Calculated properties

β-Si₃N₄(0001) with surface densities of 6.0 nm⁻² for NH₂ and 6.0 nm⁻² for NH, band of the C-C stretch of CH bonded to two C and Hf (mixed with the bend of CH bonded to two C and Hf; the 2nd highest in wavenumber of 3 such; 6 modes per cell) at the reacting site after the step N-H* + Hf(MeCp)2Me(OMe) → N-Hf(MeCp)2(OMe)* + CH4, slab model with a cell area of 1.5 nm² | r2SCAN+rVV10 (remark: not checked against measurements; the product may have lower forms) | infrared intensity per cell for polarization perpendicular to the surface 2.5 km/mol
α-Al₂O₃ (space group No. 167), nearest-neighbor Cl(O)–V(Al) pair, charge -1, spin 1/2, about C1 symmetry, nucleus: Al with 6 O at 1.82 to 2.00 Å, 1.88 Å from the atom with the most spin | PBEsol on HSE06 geometries (remark: the isotropic part lacks core polarization) | isotropic component of the aluminum-27 hyperfine interaction -14.1 MHz | ²⁷Al anisotropic hyperfine constant b (A∥ = a + 2b) 0.90 MHz